cyclo[CH(SiH)CHCHCHCH](a) → cyclo[CH(Si)CHCHCHCH](a) + H(a) step on a CoSi2(111) slab with Si termination by rev-vdW-DF2 => TS Si···H distance (bond cleavage) 2.74 Å, TS imaginary mode frequency with a frozen slab (absolute value) 53 1/cm, Bader charge on the adsorbate in the transition state (net) -0.57 e, ΔE_ZPE‡ for the forward reaction -0.07 eV
dissociation of adsorbed SiH3Cl into SiH2Cl* and H* on Si-terminated t-MoSi2(112) (tetragonal) by rev-vdW-DF2 => TS Si···H distance (bond cleavage) 1.61 Å, TS imaginary mode frequency with a frozen slab (absolute value) 90 1/cm, Bader charge on the adsorbate in the transition state (net) -0.22 e, ΔE_ZPE‡ for the forward reaction -0.07 eV
SiHF3* dissociation to SiF3* and H* on NiSi(010) with mixed Ni/Si termination (indexed with b < a < c) by rev-vdW-DF2 => TS Si···H distance (bond cleavage) 1.94 Å, TS imaginary mode frequency with a frozen slab (absolute value) 150 1/cm, Bader charge on the adsorbate in the transition state (net) -0.14 e, ΔE_ZPE‡ for the forward reaction -0.04 eV
Si3H8* dissociation to SiH3SiH2SiH2* + H* over Cl-precovered (10.3 nm⁻²), Si-terminated C54-TiSi2(111), periodic surface cell of 1.36 square nanometres by rev-vdW-DF2 (remark: the layer has a lower arrangement that the search missed; the surface itself rearranges; counts from the reactant's rearranged layer; the top may be too high, as its layer is in a higher form than the reactant's; may include a further rebuilding of the surface) => TS Si···H distance (bond cleavage) 1.75 Å, TS imaginary mode frequency with a frozen slab (absolute value) 662 1/cm, Bader charge on the adsorbate in the transition state (net) -0.10 e, ΔE_ZPE‡ for the forward reaction -0.08 eV